Simulation summary

compound, space group, case, theory, remark, step formation energy per period [meV], step formation energy per length [meV/Å]
Cu, Fm-3m, "B step (close-packed, with a triangular microfacet) on the (111) surface, unreconstructed, one layer high, from the vicinal (553) surface with terraces 9.5 Å wide", PBEsol, the same calculation in r2SCAN+rVV10 missed its lab check, 301, 119.2